Compound & Symmetry & Functional & Result \\
\hline
LaPdSn4 & Cmcm & r2SCAN & nearest neighbours (Pd–Sn) 2.67 Å; nearest neighbours (Sn–Sn) 3.12 Å; nearest neighbours (La–Sn) 3.34 Å \\
Na2SrZnSb2 & Pmc21 & r2SCAN+rVV10 & energy above hull 0.0 meV/atom; cohesive energy 2.64 eV/atom; density 4.45 g/cm³; formation energy with spin-orbit coupling -0.724 eV/atom \\
C16H14MnN8 & P21/c & r2SCAN+rVV10 & energy above hull 220 meV/atom; cohesive energy 5.07 eV/atom; density 1.49 g/cm³ \\
Er2Te5O13 & P-1 & r2SCAN+rVV10 & mean electron mass 1.30 m_e \\